First-principles data

Formula  System  Theory  Remark  Result
bare rutile TiO2(110)  ordered monolayer of C6H6O (R-OH → RO* + H*, R = phenyl, H* on a surface anion), 2.61 molecules per nm², 1 per cell  BEEF-vdW on rev-vdW-DF2 geometries  not checked against measurements; sensitive to the slab's thickness  ΔE_rxn per molecule (vs uncoated surface + gas, negative if favourable) -1.02 eV
bare wurtzite ZnO(10-10)  ordered monolayer of the alcohol C18H38O (R-OH → RO* + H*, R = octadecyl, H* on a surface anion), 3.98 molecules per nm², 2 per cell  optB88-vdW on rev-vdW-DF2 geometries  not checked against measurements; protons moved, so the layer isn't quite the equation's product  ΔE_rxn per molecule (vs uncoated surface + gas, negative if favourable) -3.51 eV
bare tetragonal SrTiO3(001), TiO2-ended  ordered monolayer of the amine C8H19N (R-NH2 → RNH2*, R = octyl), molecules packed at 3.3 per nm², 1 to a cell  BEEF-vdW on rev-vdW-DF2 geometries  not checked against measurements  ΔE_rxn per molecule (vs uncoated surface + gas, negative if favourable) -1.43 eV
clean Nb(110)  ordered monolayer of the carboxylic acid C13H26O2 (R-COOH → RCOO* + ½ H2, R = dodecyl), molecules packed at 4.34 per nm², 1 to a cell  r2SCAN+rVV10 on rev-vdW-DF2 geometries  not checked against measurements; a carboxylate has bent over, and binds through its carbon too  ΔE_rxn per molecule (vs uncoated surface + gas, negative if favourable) -4.36 eV
bare Al(111)  ordered monolayer of the sulfonic acid C10H5F17O3S (R-SO3H → RSO3* + ½ H2, R = 1H,1H,2H,2H-perfluorodecyl), 2.42 molecules per nm², 1 per cell  BEEF-vdW on rev-vdW-DF2 geometries  not checked against measurements; a thicker slab binds a little more weakly  ΔE_rxn per molecule (vs uncoated surface + gas, negative if favourable) -2.62 eV
clean Ir(111)  ordered monolayer of the alcohol C10H5F17O (R-OH → RO* + ½ H2, R = 1H,1H,2H,2H-perfluorodecyl), molecules packed at 2.24 per nm², 1 to a cell  rev-vdW-DF2  not checked against measurements; a thicker slab probably binds a little more strongly  ΔE_rxn per molecule (vs uncoated surface + gas, negative if favourable) -0.56 eV; area-normalised energy of reaction between the uncoated substrate and the vapour (negative when exothermic) -1.3 eV/nm²
clean Ag(111)  ordered monolayer of the carboxylic acid C7H6O2 (R-COOH → RCOO* + ½ H2, R = phenyl), molecules packed at 3.97 per nm², 2 to a cell  rev-vdW-DF2  not checked against measurements  ΔE_rxn per molecule (vs uncoated surface + gas, negative if favourable) -0.57 eV; area-normalised energy of reaction between the uncoated substrate and the vapour (negative when exothermic) -2.3 eV/nm²; substrate workfunction (WF) before SAM deposition 4.78 eV
bare RuAl(110)  ordered monolayer of the phosphonic acid C11H23O3P (R-PO(OH)2 → RPO3H* + ½ H2, R = undec-10-enyl), 3.99 molecules per nm², 1 per cell  optB88-vdW on rev-vdW-DF2 geometries  not checked against measurements; r2SCAN+rVV10's magnetism here may be an artefact  ΔE_rxn per molecule (vs uncoated surface + gas, negative if favourable) -3.22 eV
bare AlN(10-10)  ordered monolayer of the thiol C6H5F9S (R-SH → RS* + H*, R = 1H,1H,2H,2H-perfluorohexyl, H* on a surface anion), 2.59 molecules per nm², 2 per cell  r2SCAN+rVV10 on rev-vdW-DF2 geometries  not checked against measurements  ΔE_rxn per molecule (vs uncoated surface + gas, negative if favourable) -3.75 eV
bare Ni(111)  ordered monolayer of the sulfonic acid C12H26O3S (R-SO3H → RSO3* + ½ H2, R = dodecyl), 4.81 molecules per nm², 1 per cell  rev-vdW-DF2  not checked against measurements  ΔE_rxn per molecule (vs uncoated surface + gas, negative if favourable) -2.00 eV; area-normalised energy of reaction between the uncoated substrate and the vapour (negative when exothermic) -9.6 eV/nm²; substrate workfunction (WF) before SAM deposition 5.36 eV
clean rutile SnO₂(110) slab  ordered monolayer of the carboxylic acid C8H8O2 (R-COOH → RCOO* + H*, R = benzyl, H* on a surface anion), molecules packed at 2.33 per nm², 1 to a cell  BEEF-vdW on rev-vdW-DF2 geometries  not checked against measurements; sensitive to the slab's thickness  ΔE_rxn per molecule (vs uncoated surface + gas, negative if favourable) -2.57 eV
bare Cu(100)  ordered monolayer of the carboxylic acid C7H5F9O2 (R-COOH → RCOO* + ½ H2, R = 1H,1H,2H,2H-perfluorohexyl), 2.25 molecules per nm², 1 per cell  BEEF-vdW on rev-vdW-DF2 geometries  not checked against measurements  ΔE_rxn per molecule (vs uncoated surface + gas, negative if favourable) -1.02 eV; substrate workfunction (WF) before SAM deposition 4.73 eV
4H-polytype SiC(0001) with every topmost Si atom bearing one OH  ordered monolayer of the silanetriol C11H24O3Si (O-H* + R-Si(OH)3 → O-Si(OH)2R* + H2O, R = undec-10-enyl), molecules packed at 3.49 per nm², 2 to a cell  rev-vdW-DF2  not checked against measurements; on the hexagonally stacked one of this polytype's two terraces; the silanes aren't cross-linked  ΔE_rxn per molecule (vs uncoated surface + gas, negative if favourable) -1.17 eV; area-normalised energy of reaction between the uncoated substrate and the vapour (negative when exothermic) -4.1 eV/nm²
clean rutile GeO₂(110) slab  ordered monolayer of the amine C6H7N (R-NH2 → RNH2*, R = phenyl), molecules packed at 3.74 per nm², 2 to a cell  r2SCAN+rVV10 on rev-vdW-DF2 geometries  not checked against measurements; sensitive to the slab's thickness; not every molecule is bonded to the surface  ΔE_rxn per molecule (vs uncoated surface + gas, negative if favourable) -1.83 eV
bare β-Mo2N(001)  ordered monolayer of the phosphonic acid C8H19O3P (R-PO(OH)2 → RPO3H* + ½ H2, R = octyl), 3.69 molecules per nm², 2 per cell  BEEF-vdW on rev-vdW-DF2 geometries  not checked against measurements; r2SCAN+rVV10's magnetism here may be an artefact; the uncoated surface has a lower, rebuilt form; protons moved, so the layer isn't quite the equation's product  ΔE_rxn per molecule (vs uncoated surface + gas, negative if favourable) -3.21 eV
clean Ru(0001)  ordered monolayer of the amine C10H6F17N (R-NH2 → RNH2*, R = 1H,1H,2H,2H-perfluorodecyl), molecules packed at 3.17 per nm², 2 to a cell  BEEF-vdW on rev-vdW-DF2 geometries  not checked against measurements  ΔE_rxn per molecule (vs uncoated surface + gas, negative if favourable) -1.67 eV; substrate workfunction (WF) before SAM deposition 5.24 eV
clean Co(0001)  ordered monolayer of the phosphonic acid C12H11O3P (R-PO(OH)2 → RPO3H* + ½ H2, R = biphenyl-4-yl), molecules packed at 3.81 per nm², 2 to a cell  rev-vdW-DF2  not checked against measurements  ΔE_rxn per molecule (vs uncoated surface + gas, negative if favourable) -2.27 eV; area-normalised energy of reaction between the uncoated substrate and the vapour (negative when exothermic) -8.6 eV/nm²; substrate workfunction (WF) before SAM deposition 5.23 eV
clean (001) surface of tetragonal, β-Mo₂N-structured W₂N  ordered monolayer of the amine C12H27N (R-NH2 → RNH2*, R = dodecyl), molecules packed at 5.46 per nm², 1 to a cell  rev-vdW-DF2  not checked against measurements; the uncoated surface has a lower, rebuilt form  ΔE_rxn per molecule (vs uncoated surface + gas, negative if favourable) -2.18 eV; area-normalised energy of reaction between the uncoated substrate and the vapour (negative when exothermic) -11.9 eV/nm²
Si(110) with every atop Si site capped by one H atom  ordered monolayer of the alkene C20H40 (Si-H* + R-CH=CH2 → Si-CH2CH2R*, R = octadecyl), molecules packed at 4.79 per nm², 2 to a cell  optB88-vdW on rev-vdW-DF2 geometries  not checked against measurements  ΔE_rxn per molecule (vs uncoated surface + gas, negative if favourable) -3.46 eV
clean Ti(0001)  ordered monolayer of the amine C6H7N (R-NH2 → RNH2*, R = phenyl), molecules packed at 3.37 per nm², 1 to a cell  optB88-vdW on rev-vdW-DF2 geometries  not checked against measurements; r2SCAN+rVV10's magnetism here may be an artefact; a ring has leant over, and binds through its carbons; without spin, though the layer may be magnetic  ΔE_rxn per molecule (vs uncoated surface + gas, negative if favourable) -2.96 eV
clean Mo(110)  ordered monolayer of the alcohol C4H10O (R-OH → RO* + ½ H2, R = butyl), molecules packed at 4.77 per nm², 1 to a cell  optB88-vdW on rev-vdW-DF2 geometries  not checked against measurements  ΔE_rxn per molecule (vs uncoated surface + gas, negative if favourable) -2.04 eV